compound	space group	system	theory	remark	result
β-Si3N4	P6_3/m, No. 176	Al–C complex (Al_Si–C_Si), spin state with total moment 0 μB for defect charge -1 and 1 μB for defect charge -2	HISS	the pair isn't bound at some charges; from an extrapolated curve; such barriers missed their lab check, and real ones can be far lower	activation barrier for capture of an electron at charge -1, Marcus model 0.01 eV; Marcus activation energy for hole capture by the defect in charge state -2 1.09 eV
4H-SiC	-	As–Cl complex (As_Si–Cl_C), C(h) and Si(h) sites, M = 1 μB (q = +1) and 0 μB (q = 0)	DD-r2SCAN	depends on the cell's size; other motions may carry the capture; such barriers missed their lab check, and real ones can be far lower	activation barrier for capture of an electron at charge +1, Marcus model 0.05 eV
beta-Ga2O3	C2/m	Zn on Ga's site, on the Ga site with 4 O neighbours at a mean 1.84 Å, net spin 2 μB at charge +1 and 1 μB at charge 0, in a metastable form at charge 0	DD-r2SCAN	the host also self-traps holes; such barriers missed their lab check, and real ones can be far lower	Marcus activation energy for hole capture by the defect in charge state 0 0.00 eV
diamond cubic Si	Fd-3m	As on Si's site next to interstitial Si, net spin 1 μB at charge 0 and 0 μB at charge -1	DFT-HSE06	it has rearranged away from the named sites; other motions may carry the capture; one vibration describes it poorly; such barriers missed their lab check, and real ones can be far lower	activation barrier for capture of an electron at charge 0, Marcus model 0.08 eV; Marcus activation energy for hole capture by the defect in charge state -1 0.88 eV
tetragonal SrTiO3	I4/mcm	Rh on Ti's site, net spin 2 μB at charge +1 and 1 μB at charge 0	DFT-HSE06	the carrier changes its orbital on the way; depends on the cell's size; may include a distortion of the host itself; such barriers missed their lab check, and real ones can be far lower	activation barrier for capture of an electron at charge +1, Marcus model 0.69 eV; Marcus activation energy for hole capture by the defect in charge state 0 0.00 eV
c-In2O3	-	N–vacancy complex (N_O–V_In), 6-fold O-coordinated In site, mean distance 2.19 Å, total magnetic moment 0 μB for q = +2 and 1 μB for q = +1	HISS	it has rearranged away from the named sites; one charge is never the lowest (negative U); from an extrapolated curve; such barriers missed their lab check, and real ones can be far lower	activation barrier for capture of an electron at charge +2, Marcus model 0.14 eV
monoclinic HfO2	P21/c	Si on Hf's site next to Si on Hf's site, net spin 0 μB at charge -2 and 1 μB at charge -3, in a metastable form at charge -2	DFT-HSE06	a lower electronic state was found; one charge is never the lowest (negative U); the pair isn't bound at some charges; one vibration describes it poorly; from an extrapolated curve; such barriers missed their lab check, and real ones can be far lower	activation barrier for capture of an electron at charge -2, Marcus model 0.38 eV
AlN	-	C-on-Al substitution, spin state with total moment 1 μB for defect charge +2 and 0 μB for defect charge +1	DFT-r2SCAN	other motions may carry the capture; one vibration describes it poorly; one charge would lose its carrier to a band; from an extrapolated curve; such barriers missed their lab check, and real ones can be far lower	activation barrier for capture of an electron at charge +2, Marcus model 1.85 eV